Simulation summary

Calculations on the (100) surface of IrCoGeSi (space group P21) (9.3 Å film) with DFT (PBE) yield a surface energy of 1.53 J/m2.

With DFT (PBEsol), we obtain for the (111) surface of Sn (space group Fm-3m) (13.7 Å film) a mean distance to the nearest neighbour of 3.223 Å, a distance between the film's outermost nuclei of 10.60 Å and a shortest distance between two atoms of 3.193 Å.

With HSE06@PBE, we obtain for the (11-20) surface of Ga2AlPAs2 (space group P3m1) (4.0 Å film) an electron affinity of 3.40 eV.

Calculations on the (101) surface of BaCo2As2 (space group I4/mmm) (11.0 Å film) with DFT (PBEsol) (remark: doubtful) yield a magnetic moment of 0.00 μB/atom.